First-principles data

trigonal AlSiP (P3m1), -1.5% (0001) biaxial strain by PET-MAD-S 1.6+D3(BJ) (machine-learned potential) => volume 20 Å³/atom